DFT results

formula & symmetry & method & remark & calculated band gap [eV] \\
\hline
La4Ge2As & I-42d & r2SCAN meta-GGA & - & 0.00 \\
Li2NiNpO6 & P1 & HSE06 hybrid DFT & - & 1.70 \\
Sr2Zn2AsP2 & No. 12 & HSE06 hybrid DFT & - & 0.64 \\
La7AuBr12 & No. 2 & r2SCAN+rVV10 & - & 0.17 \\
AgMnBr5 & P1 & HSE06 hybrid DFT & - & 0.91 \\
ScInTeSe & No. 160 & HSE06 hybrid DFT & - & 0.28 \\
K6Si2OS6 & P21/c & HSE06 hybrid DFT & - & 4.45 \\
FrNiO2 & C2/m & HSE06 hybrid DFT & - & 3.07 \\
Rb3U2PuS6 & No. 12 & r2SCAN+rVV10 & - & 0.00 \\
Pr2OCl3 & No. 12 & HSE06 hybrid DFT & 4f levels left out & 1.68 \\
In2GaAlS4 & No. 82 & HSE06 hybrid DFT & - & 1.99 \\
Zr2NbGe6 & No. 21 & r2SCAN meta-GGA & - & 0.00 \\
Ca6PdO8 & No. 225 & HSE06 hybrid DFT & - & 3.27 \\
AgGa2O2(AsO4) & C2/c & HSE06 hybrid DFT & - & 3.17 \\
Cs4Ga2S5 & No. 2 & HSE06 hybrid DFT & - & 3.92 \\
Li3Sc2USe6 & No. 12 & r2SCAN meta-GGA & - & 0.22 \\